| Crystal | Space group | Method | Calculated Eg^dir [eV] | ρ [g/cm^3] | Decomposition energy ΔEd (compound minus competing phases) [meV/atom] |
|---|---|---|---|---|---|
| BaTe2O6 | Cmcm | r2SCAN0 | 5.37 | 6.25 | -22 |